Calculated properties

| Formula | Space group | System | Theory | Mean nearest-neighbour (NN) spacing [Å] | Separation of the film's two opposite outermost atomic planes [Å] | Shortest interatomic distance [Å] |
|---|---|---|---|---|---|---|
| MgRuNiGa | F-43m | (110) surface, 8.4 Å film | DFT (r2SCAN) | 2.533 | 7.101 | 2.470 |